formula	symmetry	system	theory	remark	maximum directional κ$_L$ at 200 K from the r2SCAN+U phonon Boltzmann transport equation [W/m·K]	average lattice thermal conductivity of the isotopically pure crystal at 200 K (BTE, r2SCAN+U) [W/m·K]	κ$_{ph}$,a (200 K, r2SCAN+U BTE) [W/m·K]	lattice contribution to the thermal conductivity along b at 200 K (Peierls–Boltzmann equation, r2SCAN with a Hubbard U correction) [W/m·K]	r²SCAN+U Boltzmann transport lattice thermal conductivity κ$_{lat}$ along [001] at 200 K [W/m·K]
cubic Cs$_2$Ni$_2$W$_3$O$_{12}$	P2$_1$3	temperature: 200	r2SCAN+U	without scattering by spins	0.88	0.88	0.88	0.88	0.88